DFT results

monoclinic WMo₂S₂Se₄ in Cm, #8 / PET-OMAD-S+D3(BJ) (machine-learned potential) / frequency of the lowest Γ-point optical mode (negative values denote imaginary frequencies) 98.02 cm⁻¹
trigonal Ti₆Y₂N in P3̄m1, #164 / HSE03 / frequency of the lowest Γ-point optical mode (negative values denote imaginary frequencies) 108.4 cm⁻¹
cubic CsGaCl₃ in Fm3̄m, #225 / SevenNet-0 (machine-learned potential) / frequency of the lowest Γ-point optical mode (negative values denote imaginary frequencies) 32.68 cm⁻¹
4H-Ge in P6₃/mmc, #194, +4.5% shear strain between [0001] and [11-20] / BLYP / frequency of the lowest Γ-point optical mode (negative values denote imaginary frequencies) 47.16 cm⁻¹
hexagonal NbMoC₂ in P6̄m2, #187 / MACE-MPA-0 (machine-learned potential) / frequency of the lowest Γ-point optical mode (negative values denote imaginary frequencies) 158.1 cm⁻¹
hcp Ni in P63/mmc, -3% biaxial strain in the (10-10) plane / MEAM (force field) / frequency of the lowest Γ-point optical mode (negative values denote imaginary frequencies) 173.6 cm⁻¹
tetragonal TaCu₅ in P4/mmm, #123 / ADP (force field) / frequency of the lowest Γ-point optical mode (negative values denote imaginary frequencies) 96.76 cm⁻¹
orthorhombic C₃H₅N₃O₈ in Cmc2₁, #36, at 8 GPa / rVV10 / frequency of the lowest Γ-point optical mode (negative values denote imaginary frequencies) 30.41 cm⁻¹
MnFeCo2Si2 in Pmc21 / MACE-MPA-0 (machine-learned potential) / frequency of the lowest Γ-point optical mode (negative values denote imaginary frequencies) 108.2 cm⁻¹
tetragonal Hf₃MoC₄ in I4/mmm, #139 / PET-OMAD-S (machine-learned potential) / frequency of the lowest Γ-point optical mode (negative values denote imaginary frequencies) 152.1 cm⁻¹
tetragonal Pd₂AuAl in P4/mmm, #123 / AM05 / frequency of the lowest Γ-point optical mode (negative values denote imaginary frequencies) 93.38 cm⁻¹
rhombohedral Ti₂Mg₅ in R3̄m, #166 / MACE-MPA-0 (machine-learned potential) / frequency of the lowest Γ-point optical mode (negative values denote imaginary frequencies) 45.78 cm⁻¹